First-principles data

- Au3Co2Hf3 in P-62m, no. 189, Pt-on-Au substitution, 1 out of 9: r²SCAN density of states within about 0.4 eV of the Fermi level 0.583 states/eV per atom
- Ni2Si3V in P-4m2, no. 115: r²SCAN density of states within about 0.4 eV of the Fermi level 0.591 states/eV per atom